Crystal	System	Method	Remark	Mean Br-Cu ICOHP for added Br bonded to 4 Cu [eV]	Mean bromine–copper bond order (ICOBI) for added bromine bound to 4 Cu
initially clean Cu(100) after adsorption of 3.9 Br atoms per nm²	1.01 nm^2 surface supercell	r2SCAN+rVV10	from a provisional projection	-0.92	0.14